With HISS, we obtain for LiCdAlTe3 (Cm) (remark: doubtful) an orientationally averaged effective hole mass (harmonic average) of 0.440 m_e. With r2SCAN, we obtain for ordered Mg0.5Zn0.5Se0.75Te0.25 (Pm) an orientationally averaged effective hole mass (harmonic average) of 0.351 m_e. With rVV10, we obtain for PtBr2ClI (C2/m) an orientationally averaged effective hole mass (harmonic average) of 1.291 m_e, a G_VRH of 12.85 GPa, a Hill Young's modulus EH of 33.52 GPa, an ω_max(Γ) of the simulation cell of 259.9 cm-1, a mixing energy relative to PtCl3I and PtBr3I in the C2/m structure of 8.564 meV atom⁻¹ and a Poisson's ratio (Hill) of 0.304. With SG4, we obtain for Zn2SnSe3S (Cm) an orientationally averaged effective hole mass (harmonic average) of 0.289 m_e and a mixing energy relative to Zn2SnSe4 and Zn2SnS4 in the I-42m structure of 2.672 meV atom⁻¹. Calculations on Ga2Te5 (C2/m) with LDA (remark: doubtful: the gap is so narrow that the bands may be inverted) yield an orientationally averaged effective hole mass (harmonic average) of 0.230 m_e. Calculations on Na2InScSeS3 (Pm) with AM05 yield an orientationally averaged effective hole mass (harmonic average) of 0.476 m_e. Calculations on ScInPbI6 (P312) with PBEsol yield an orientationally averaged effective hole mass (harmonic average) of 1.320 m_e, a G_VRH of 4.80 GPa, a Hill Young's modulus EH of 13.01 GPa, a stiffness matrix element C11 of 25.86 GPa and a stiffness matrix element C12 of 17.34 GPa. Calculations on Cs2SrPb2Se2S2 (C2/m) with PBEsol yield an orientationally averaged effective hole mass (harmonic average) of 1.138 m_e, a G_VRH of 9.76 GPa, a Hill Young's modulus EH of 25.04 GPa, a Poisson's ratio (Hill) of 0.283 and an isotropic aggregate VP of 2.434 km s⁻¹. Calculations on InSbO3 (Pna2_1) with MGGAC yield an orientationally averaged effective hole mass (harmonic average) of 1.439 m_e. With r2SCAN, we obtain for SrCa3N2F2 (R-3m) (remark: doubtful) an orientationally averaged effective hole mass (harmonic average) of 2.019 m_e. With HSE06, we obtain for ordered Ga0.75Al0.25P0.5Sb0.5 (R3m) (remark: doubtful: the gap is so narrow that the bands may be inverted) an orientationally averaged effective hole mass (harmonic average) of 0.164 m_e. With HSE06, we obtain for MgHg3Zn2S2Se4 (P1) an orientationally averaged effective hole mass (harmonic average) of 0.273 m_e and a mixing energy relative to Mg2ZnSSe2 and Hg2ZnSSe2 in the Imm2 structure of 1.843 meV atom⁻¹.